[r2SCAN+rVV10] CH3F adsorbed on Si(100)-(2×1), with one H on each dimer atom, coverage 0.85 per nm², intact: shortest nonbonded distance from adsorbate F to surface Si = 3.17 Å, largest change in C-F bond length on adsorption = 0.009 Å, largest change in C-H bond length on adsorption = -0.001 Å